At the GGA-PBE level, Zn2Hg3Se2Te3 (R3m, no. 160) shows an atomic volume of 31 Å³/atom. At the GGA-PBEsol level, Cr3PO7 (R3m) shows an atomic volume of 11 Å³/atom.